Calculated properties

Formula & Symmetry & Case & Method & Work of adhesion to Mg(0001) by PBEsol [J/m²] & Wetting ratio with Mg(0001) by PBEsol \\
\hline
Th2CBr & No. 194 & partner: Mg(0001) & PBEsol & 1.41 & 1.12 \\